First-principles data

Sc4Ir7Ge6 (space group Im-3m); DFT (r2SCAN); rate of change of the top mode's frequency with pressure: 2.5 cm-1/GPa; mode Grüneisen parameter γ(ω_max): 1.80; minimum mode Grüneisen parameter for frequencies at or above 50 cm-1: 1.5; bulk modulus: 193 GPa
Ta5Ge3 (space group I4/mcm); DFT (r2SCAN); rate of change of the top mode's frequency with pressure: 2.6 cm-1/GPa; mode Grüneisen parameter γ(ω_max): 1.89; minimum mode Grüneisen parameter for frequencies at or above 50 cm-1: 1.3; bulk modulus: 208 GPa
Mg2CdZnSe4 (space group I-42m); r2SCAN+rVV10; rate of change of the top mode's frequency with pressure: 6.8 cm-1/GPa; mode Grüneisen parameter γ(ω_max): 1.27; minimum mode Grüneisen parameter for frequencies at or above 50 cm-1: -2.0; bulk modulus: 55 GPa
scheelite LuNbO4 (space group I41/a); DFT (r2SCAN); rate of change of the top mode's frequency with pressure: 1.8 cm-1/GPa; mode Grüneisen parameter γ(ω_max): 0.34; minimum mode Grüneisen parameter for frequencies at or above 50 cm-1: -1.6; bulk modulus: 150 GPa
Ho6MnTe2 (space group P-62m); r2SCAN+rVV10; rate of change of the top mode's frequency with pressure: 2.4 cm-1/GPa; mode Grüneisen parameter γ(ω_max): 0.67; minimum mode Grüneisen parameter for frequencies at or above 50 cm-1: 0.67; bulk modulus: 61 GPa
NiSO4 (space group Cmcm); r2SCAN+U; rate of change of the top mode's frequency with pressure: 4.1 cm-1/GPa; mode Grüneisen parameter γ(ω_max): 0.29; minimum mode Grüneisen parameter for frequencies at or above 50 cm-1: 0.12; bulk modulus: 88 GPa
Hf2Zn (space group I4/mmm); DFT (r2SCAN); rate of change of the top mode's frequency with pressure: 2.6 cm-1/GPa; mode Grüneisen parameter γ(ω_max): 1.90; minimum mode Grüneisen parameter for frequencies at or above 50 cm-1: 0.9; bulk modulus: 118 GPa
SrSn2O3 (space group Pcca); r2SCAN+rVV10; rate of change of the top mode's frequency with pressure: 7.4 cm-1/GPa; mode Grüneisen parameter γ(ω_max): 0.20; minimum mode Grüneisen parameter for frequencies at or above 50 cm-1: -0.5; bulk modulus: 15 GPa
CuAu-ordered InGaP2; DFT (r2SCAN); rate of change of the top mode's frequency with pressure: 5.5 cm-1/GPa; mode Grüneisen parameter γ(ω_max): 1.22; minimum mode Grüneisen parameter for frequencies at or above 50 cm-1: -1.0; bulk modulus: 77 GPa
YAgP2Se6 (space group P-31c); r2SCAN+rVV10; rate of change of the top mode's frequency with pressure: 1.8 cm-1/GPa; mode Grüneisen parameter γ(ω_max): 0.09; minimum mode Grüneisen parameter for frequencies at or above 50 cm-1: -0.1; bulk modulus: 23 GPa
hexagonal InGaO3; DFT (r2SCAN); rate of change of the top mode's frequency with pressure: 5.5 cm-1/GPa; mode Grüneisen parameter γ(ω_max): 1.61; minimum mode Grüneisen parameter for frequencies at or above 50 cm-1: 0.59; bulk modulus: 198 GPa
beta′-AgZn (space group Pm-3m); DFT (r2SCAN); rate of change of the top mode's frequency with pressure: 3.8 cm-1/GPa; mode Grüneisen parameter γ(ω_max): 2.60; minimum mode Grüneisen parameter for frequencies at or above 50 cm-1: 2.6; bulk modulus: 108 GPa